Calculations on Ir2GaPb(11-20) surface (space group No. 187) (film thickness 3.9 Å) with optB88-vdW yield a workfunction of 4.50 eV.